Compound & Space group & Case & Method & Remark & Result \\
\hline
Al1 As6 Ga4 Y1 & P3m1 & - & vdW-DF3-opt1 & - & formation enthalpy -0.40 eV per atom \\
Al1 B2 Ga2 Sb5 & R3m & - & PBEsol & - & wavenumber of the lowest-lying optical phonon at the Brillouin zone centre (negative if imaginary) 33.94 cm-1 \\
V3In & Cmmm & - & HSE06 & without LO-TO splitting & maximum zone-center phonon frequency (no LO-TO splitting) 288 cm-1 \\
Ag4 Al5 Cu1 & P$\bar{6}$m2 & - & r²SCAN+SOC & - & density of states N(E) averaged over approximately E$_F$ ± 0.2 eV 0.213 states/eV per atom \\
Ga3 N1 P1 Sb1 & P3m1 & - & HSEsol & - & C33 184.6 GPa; C44 38.33 GPa; ν$_{VRH}$ 0.380; polycrystalline P-wave velocity 4.648 km/s; transverse sound velocity v$_t$ of the polycrystalline aggregate 2.047 km/s; elastic-constant Debye temperature T$_D$ 256.7 K \\
Nb3 Ta4 & P6/mmm & -3.6% equibiaxial strain in (0001) & HSE06 & - & theoretical band gap E$_g$ 0.00 eV \\
Ba1 Ni1 O6 Rh1 Sr1 & F$\bar{4}$3m & - & HSE06 & doubtful & theoretical band gap E$_g$ 1.13 eV \\
Ga1 Ti2 Zn1 & P4/mmm & - & PET-MAD-S 1.6 (machine-learned potential) & - & C44 98.19 GPa; ν$_{VRH}$ 0.252; polycrystalline P-wave velocity 5.635 km/s; transverse sound velocity v$_t$ of the polycrystalline aggregate 3.247 km/s; elastic-constant Debye temperature T$_D$ 432.6 K \\